First-principles data

At the r2SCAN meta-GGA level, Zr₂WIn (space group P4/mmm, No. 123) shows an interband ε2 (3 eV) of 26 and an interband ε2 (5 eV) of 12. At the r2SCAN meta-GGA level, La₂Ag₄ZnAl₃ (space group P-4m2, No. 115) shows an interband ε2 (0.5 eV) of 85, an interband ε2 (0.75 eV) of 43, an interband ε2 (1 eV) of 29, an interband ε2 (1.25 eV) of 20, an interband ε2 (1.5 eV) of 16 and an interband ε2 (2 eV) of 15. According to r2SCAN meta-GGA, Ta₃Nb₃B₄ (space group Amm2, No. 38) has an interband ε2 (3 eV) of 18 and an interband ε2 (5 eV) of 13. According to r2SCAN meta-GGA, Nb3W4Mo4 (space group C2/m) has an interband ε2 (3 eV) of 21 and an interband ε2 (5 eV) of 24. At the r2SCAN meta-GGA level, Pd₆Ag₅Bi (space group Cmmm, No. 65) shows an interband ε2 (3 eV) of 9.0 and an interband ε2 (5 eV) of 5.0. At the r2SCAN meta-GGA level, CaYAu2 (space group P4/mmm) shows an interband ε2 (0.5 eV) of 54, an interband ε2 (0.75 eV) of 20, an interband ε2 (1 eV) of 8.7, an interband ε2 (1.25 eV) of 5.4, an interband ε2 (1.5 eV) of 5.9 and an interband ε2 (2 eV) of 4.3. At the r2SCAN meta-GGA level, NbZn (space group P4/mmm, No. 123) shows an interband ε2 (3 eV) of 23 and an interband ε2 (5 eV) of 5.8. At the r2SCAN meta-GGA level, Ti₄RuIr₃ (space group Fmmm, No. 69) shows an interband ε2 (0.5 eV) of 14, an interband ε2 (0.75 eV) of 15, an interband ε2 (1 eV) of 18, an interband ε2 (1.25 eV) of 22, an interband ε2 (1.5 eV) of 20 and an interband ε2 (2 eV) of 24. According to r2SCAN meta-GGA, CaMg₂Au₄In (space group R-3m, No. 166) has an interband ε2 (3 eV) of 6.3 and an interband ε2 (5 eV) of 4.0. At the r²SCAN+rVV10 level, TaSe₅ (space group Cmcm, No. 63) shows an interband ε2 (3 eV) of 5.2 and an interband ε2 (5 eV) of 8.7. At the r2SCAN meta-GGA level, Cr₃Al (space group Pm-3n, No. 223) shows an interband ε2 (3 eV) of 19 and an interband ε2 (5 eV) of 9.7. According to r2SCAN meta-GGA, Er2RuIn (space group P4/mmm) has an interband ε2 (3 eV) of 15 and an interband ε2 (5 eV) of 9.9.